First-principles data

Crystal & Symmetry & Functional & Result \\
\hline
Bi1 O3 Sc1 & No. 161 & r2SCAN & lattice thermal conductivity along the a axis at 300 K from the Boltzmann transport equation with r2SCAN 3.28 W m-1 K-1; BTE-calculated b-direction phonon thermal conductivity κ$_{ph}$ at 300 K in r2SCAN 3.28 W m-1 K-1; c-axis lattice thermal conductivity at 300 K from the Boltzmann transport equation with r2SCAN 3.50 W m-1 K-1; phonon mean free path at 50% cumulative lattice thermal conductivity at 300 K (BTE, r2SCAN) 37.6 nm; isotopically pure average lattice thermal conductivity at 300 K (r2SCAN, BTE) 3.36 W m-1 K-1; four-phonon contribution to the total scattering rate of heat-carrying phonons at 300 K (BTE, r2SCAN) 18.6 % \\
Ag1 Al2 O4 Pd1 & No. 166 & r2SCAN & magnetization M 0.00 μ_B/atom \\